Within PET-MAD-S 1.6 (machine-learned potential), Se substituting for As in Al2PAs (space group P-4m2) (1 in 8) is found to have a substitution energy E_sub of -0.47 eV.